We ran r2SCAN meta-GGA on a (11-22) slab of hexagonal Si3Ti3V2 (P6_3/mcm, hexagonal) and found that its specific surface energy is 2.38 J/m².
When a (11-23) slab of rhombohedral Al2O7Sb2Sr (R-3, rhombohedral) is calculated with r2SCAN meta-GGA (remark: may be polar), the specific surface energy is 0.96 J/m².
When a (331) slab of cubic Al2LiPt (Fm-3m, cubic) is calculated with DFT (PBEsol), the specific surface energy is 1.37 J/m².
When a (0001) slab of rhombohedral As2Au3Cs2Rb (R-3m, rhombohedral) is calculated with r2SCAN+rVV10 (remark: may be polar), the specific surface energy is 0.40 J/m².